Calculations on ordered Ga<sub>0.75</sub>In<sub>0.25</sub>Sb (space group #215) with revPBE (remark: doubtful) yield a frequency of the lowest Γ-point optical mode (negative values denote imaginary frequencies) of 49.66 cm-1.
With DFT (PBEsol), we obtain for AgAuO<sub>4</sub>Sc<sub>2</sub> (space group #187) a frequency of the lowest Γ-point optical mode (negative values denote imaginary frequencies) of 43.19 cm-1.
With MEAM (force field), we obtain for hcp Co (ε<sub>biax</sub> = -1.5% in the (0001) plane) a frequency of the lowest Γ-point optical mode (negative values denote imaginary frequencies) of 154.6 cm-1.
With DFT-LDA, we obtain for Ru2AsTe (space group Pmm2) a frequency of the lowest Γ-point optical mode (negative values denote imaginary frequencies) of 60.82 cm-1.
With MACE-MPA-0 (machine-learned potential), we obtain for Pb2NbSnS6 (space group P4/mmm) a frequency of the lowest Γ-point optical mode (negative values denote imaginary frequencies) of -159.9 cm-1.
Calculations on Se<sub>2</sub>Te (space group #96) with DFT (PBE) yield a frequency of the lowest Γ-point optical mode (negative values denote imaginary frequencies) of 32.89 cm-1.
Calculations on GaIn<sub>2</sub>Sb<sub>3</sub> (space group #156) with PBE+D3 yield a frequency of the lowest Γ-point optical mode (negative values denote imaginary frequencies) of 31.02 cm-1.
Calculations on ordered Cd<sub>0.75</sub>Zn<sub>0.25</sub>S (space group #215) (ε<sub>biax</sub> = +0.5% in the (001) plane) with DFT (PBEsol) yield a frequency of the lowest Γ-point optical mode (negative values denote imaginary frequencies) of 53.55 cm-1.
Calculations on Ca<sub>2</sub>Cl<sub>6</sub>Pb (space group #164) with SevenNet-0 (machine-learned potential) yield a frequency of the lowest Γ-point optical mode (negative values denote imaginary frequencies) of 37.43 cm-1.
With r2SCAN meta-GGA, we obtain for BiSn (space group #119) (+3.6% biaxial (100) strain at constant perpendicular cell length) a frequency of the lowest Γ-point optical mode (negative values denote imaginary frequencies) of 40.91 cm-1.
Calculations on ordered SnZr<sub>0.5</sub>Ti<sub>0.5</sub>O<sub>3</sub> (space group #25) with MACE-MPA-0 (machine-learned potential) (remark: doubtful: it relaxed to a cell whose proportions differ from the given one's by over 8%) yield a frequency of the lowest Γ-point optical mode (negative values denote imaginary frequencies) of 31.64 cm-1.
With DFT (PBE), we obtain for AsPSnZn (space group #25) (-0.5% uniaxial deformation along [010]) a frequency of the lowest Γ-point optical mode (negative values denote imaginary frequencies) of 65.72 cm-1.
With DFT (PBE), we obtain for AsIn<sub>2</sub>N (space group #31) (ε<sub>biax</sub> = +1.2% in the (001) plane) a frequency of the lowest Γ-point optical mode (negative values denote imaginary frequencies) of 39.29 cm-1.
Calculations on InAlSb2 (space group P3m1) (+1.8% shear strain between [11-20] and [0001]) with DFT (PBEsol) yield a frequency of the lowest Γ-point optical mode (negative values denote imaginary frequencies) of 35.49 cm-1.
Calculations on B2 CoAl (space group Pm-3m) (+1% biaxial strain in the (001) plane, other dimensions held) with CHGNet 0.3.0 (machine-learned potential) yield a frequency of the lowest Γ-point optical mode (negative values denote imaginary frequencies) of 212.0 cm-1.
Calculations on HfSSe<sub>3</sub>Ta (space group #156) with PBE+D3(BJ) yield a frequency of the lowest Γ-point optical mode (negative values denote imaginary frequencies) of 26.72 cm-1.